DFT results

[r²SCAN+D3(BJ)] YSc₄AlN₆ in No. 12: V/N = 11.4 Å^3/atom
[r2SCAN meta-GGA] YZrCu₂Ga₂ in No. 187: V/N = 17.9 Å^3/atom
[r2SCAN meta-GGA] YRuSb₂ in No. 129: V/N = 23.1 Å^3/atom
[PET-MAD-S 1.6 (machine-learned potential)] CsKZn₂SbP in No. 12: V/N = 29.7 Å^3/atom
[r2SCAN meta-GGA] Sr2MgAg in P4/mmm: V/N = 33.1 Å^3/atom
[r2SCAN meta-GGA] BaSr₂Ru₃O₉ in No. 160: V/N = 13.2 Å^3/atom
[HSE06+D3] Hf₂ZrS₃Se₃ in No. 146: V/N = 24.3 Å^3/atom
[PET-OMat-S (machine-learned potential)] BaW₂O₆ in No. 162: V/N = 16.4 Å^3/atom
[DFT (PBEsol)] SnGeSeTe in No. 9: V/N = 27.0 Å^3/atom
[r2SCAN meta-GGA] Sr₃Pt in No. 182: V/N = 42.5 Å^3/atom
[Stillinger-Weber (force field)] Cd3Zn2S2Te3 in Imm2: V/N = 27.6 Å^3/atom
[r2SCAN meta-GGA] Fe₃Ru₅Co₂Ni₄ in No. 38: V/N = 12.1 Å^3/atom
[PET-OMAD-S (machine-learned potential)] Ti₃Rh₆SnGe₂ in No. 71: V/N = 14.3 Å^3/atom
[r2SCAN meta-GGA] Ba6RuOsN6O in R3: V/N = 21.7 Å^3/atom
[SevenNet-0 (machine-learned potential)] Ta₂Ni₃Zn in No. 194: V/N = 13.5 Å^3/atom
[BEEF-vdW] K5LiSbAs in R3m: V/N = 37.1 Å^3/atom
[HSE06 hybrid DFT] Pb₃Sn₂Se₂Te₃ in No. 160: V/N = 31.5 Å^3/atom
[MACE-MPA-0 (machine-learned potential)] WAg in Cmme: V/N = 16.9 Å^3/atom
[r2SCAN meta-GGA] Ba₄SbAsH₂ in No. 74: V/N = 30.6 Å^3/atom
[HSE06 hybrid DFT] Sc₆Co₃As₂P in No. 5: V/N = 16.9 Å^3/atom
[DFT (PBEsol)] PbCd₃Se₂Te₂ in No. 25: V/N = 33.7 Å^3/atom
[r²SCAN+SOC] TaRh2Zn in I4/mmm: V/N = 14.5 Å^3/atom
[r2SCAN meta-GGA] BaSbAsO₆ in No. 149: V/N = 14.7 Å^3/atom
[r2SCAN meta-GGA] ordered ZrSe₀.₂₅S₁.₇₅ in No. 160: V/N = 24.2 Å^3/atom